Calculated properties

With rev-vdW-DF2 on r2SCAN+rVV10 geometries, we obtain for the reaction Si-H + CH3OH → Si-OCH3 + H2 of one molecule with one Si-H bond in amorphous hydrogenated silicon carbonitride (a-SiCN:H) containing 39 at.% hydrogen (Si36N22C28H54 model) (at one 1.49 Å bond picked as typical, with the attacked Si bonded to 2 H and 2 C, and the leaving H to 1 Si) (remark: not checked against measurements; the glass is a bond-switching model) a pre-reactive complex energy relative to the separated reactants (free molecule and empty glass) of -0.50 eV.